| Compound | Space group | Case | Functional | Remark | Result |
|---|---|---|---|---|---|
| ordered Cs₀.₂₅K₀.₇₅H | I4/mmm | (001) biaxial strain, ε = +2.4% | r2SCAN meta-GGA | without LO-TO splitting | highest zone-center phonon 716 cm-1 |
| Li2AgBiI6 | R3 | - | DD-RSH-CAM+SOC | - | calculated smallest direct gap 2.882 eV |